Calculated properties

Si2Sb2TeS5 in No. 1 / HSE06+D3(BJ) / median ħω of optical transitions 4.252 eV
FrLiAg2S2 in No. 12 / PBE0 / median ħω of optical transitions 7.317 eV
beta-BeO, substitutional Ge on the Be site (Ge_Be), 1 of 16 replaced / SOGGA11 / median ħω of optical transitions 12.04 eV
Na2Li2SnO4 in No. 2 / DFT (PBEsol) (remark: doubtful: it relaxed to a cell whose proportions differ from the given one's by over 8%) / median ħω of optical transitions 8.080 eV
rock-salt MgSe / LAK / median ħω of optical transitions 6.680 eV
Cu2ZnGa2Se4S in Cm / hybrid DFT (HSE06) / median ħω of optical transitions 5.878 eV
Ra2NaAg3Si2S8 in No. 3 / hybrid DFT (HSE06) / median ħω of optical transitions 7.228 eV
SnGeO3 in No. 148 / rev-vdW-DF2 / median ħω of optical transitions 6.455 eV
Ba3SiS4O in R3m / hybrid DFT (HSE06) / median ħω of optical transitions 7.756 eV / Ba3SiO5–Ba3SiS5 mixing energy (P-43m endmembers as reference) -22.82 meV atom⁻¹
LiTiRhPb in F-43m / DFT (PBEsol) / median ħω of optical transitions 2.353 eV
BeS in No. 136 / hybrid DFT (HSE06) / median ħω of optical transitions 8.691 eV
CdO in No. 223 / TASK / median ħω of optical transitions 7.423 eV
VSe2H in No. 160 / HSE06+D3(BJ) / median ħω of optical transitions 4.026 eV
Ga3AlAs3Sb in No. 8 / SCAN0 / median ħω of optical transitions 5.311 eV
Li10CuAgO8 in No. 12 / N12-SX / median ħω of optical transitions 6.552 eV
Cu2ZnZrSe4 in No. 121 / SG4 / median ħω of optical transitions 3.235 eV